Computed values

Q: What does HSE06 give for the (100) surface of BeF4Pb in Pnma (Pb termination above F, from the bulk band edges)?
A: The electron affinity is 0.35 eV.

Task: estimate the r²SCAN with HSE06 band edges result for In vacancy in InGaN2 in Pmc21 (in equilibrium with the phases into which the crystal would decompose).
Answer: formation energy with Fermi level at valence band top (charge +3) 3.96 eV, formation energy with Fermi level at valence band top (charge +2) 4.71 eV, formation energy with Fermi level at valence band top (charge 0) 5.98 eV, formation energy with Fermi level at valence band top (charge -1) 7.15 eV, formation energy with Fermi level at valence band top (charge -2) 8.71 eV and formation energy with Fermi level at valence band top (charge -3) 10.79 eV

Q: What does r²SCAN+rVV10 with HSE06 band edges give for interstitial Te in TlLuTe2 in R-3m (in the growth that favours it most)?
A: The formation energy with Fermi level at valence band top (charge +1) is 2.40 eV, the formation energy with Fermi level at valence band top (charge 0) is 1.83 eV, the formation energy with Fermi level at valence band top (charge -1) is 2.42 eV and the formation energy with Fermi level at valence band top (charge -2) is 3.09 eV.

Task: estimate the r²SCAN result for the (101) surface of CeAu4Cd2 in I4/mmm (ending in half a plane of Ce over Cd).
Answer: outer atoms move out from slab middle (Ce) -0.40 Å

Q: What does r²SCAN+rVV10 with HSE06 band edges give for F on the O site in F4OW in I4 (remark: further charges may be stable; Its formation energy is below zero at every Fermi level, so either the crystal takes up this defect in bulk, or a competing phase that would limit it isn't listed)?
A: The zero phonon line (hole capture at charge 0) is 3.46 eV, the relaxation energy (hole capture at charge 0) is 0.75 eV, the mean phonon energy (hole capture at charge 0) is 88 meV, the lower bound on the Huang Rhys factor (hole capture at charge 0) is 8.6, the classical barrier to nonradiative capture (hole capture at charge 0) is 2.44 eV and the emission peak if radiative (hole capture at charge 0) is 2.71 eV.

Q: What does DD-RSH-CAM give for a Sb dopant on a B site in h-BN?
A: The transition level above valence band (+2/+1) is 1.19 eV, the transition level below conduction band (+2/+1) is 5.55 eV, the transition level above valence band (+1/0) is 1.35 eV, the transition level below conduction band (+1/0) is 5.38 eV, the transition level above valence band (0/-2) is 5.65 eV and the transition level below conduction band (0/-2) is 1.09 eV.

Task: estimate the r²SCAN with HSE06 band edges result for Ru vacancy in TaRuAs in F-43m.
Answer: zero phonon line (hole capture at charge +1) 1.04 eV, relaxation energy (hole capture at charge +1) 0.10 eV, emission peak if radiative (hole capture at charge +1) 0.94 eV and emission width at 300 K (hole capture at charge +1) 0.17 eV

Task: estimate the r²SCAN+rVV10 with HSE06 band edges result for a vacancy on the Be sublattice in BeK4P2 in R-3m.
Answer: zero phonon line (hole capture at charge 0) 1.00 eV, relaxation energy (hole capture at charge 0) 0.55 eV, mean phonon energy (hole capture at charge 0) 28 meV, lower bound on the Huang Rhys factor (hole capture at charge 0) 19.9, classical barrier to nonradiative capture (hole capture at charge 0) 0.09 eV and emission peak if radiative (hole capture at charge 0) 0.45 eV